{"compound": "SnPbSi4Ge6", "space_group": "C2, #5", "method": "PBEsol", "V/N [Å³/atom]": 24}
{"compound": "LaAlGe2", "space_group": "P-3m1", "method": "HSEsol", "V/N [Å³/atom]": 22}
{"compound": "K4IBrCl2F4", "space_group": "Amm2, #38", "method": "PBEsol", "V/N [Å³/atom]": 24}
{"compound": "Cs4MgP2", "space_group": "R-3m, #166", "method": "r2SCAN", "V/N [Å³/atom]": 46}